Simulation summary

[HSE06+D3] BiScTe3 in Pnma: net spin moment = 0.00 μ_B/atom
[r2SCAN+rVV10] tetragonal Au3Hf2 in I4/mmm, (105) surface: E_surf = 1.96 J m⁻²